Calculated properties

Crystal	Case	Functional	Remark	Cu 2p3/2 binding energy (referenced to the Fermi level, calibrated to one measured line) [eV]	E_B(Cu 2p3/2) − E_B(substrate Cu 2p3/2) [eV]
adsorbate-free Cu (100) facet	surface Cu atom (bonded to H and 8 Cu, and to Si of the adsorbate; 0.1 Å above the adsorbate-free surface's top heavy atom; one of 3 alike) beside reacted trisilylamine (split into H8NSi3 (on Cu) and H (on Cu)), coverage 0.99 per nm²	PBEsol ΔSCF on r2SCAN+rVV10 geometries	its lab check passed, but had no case like this; other products may be lower	933.01	0.20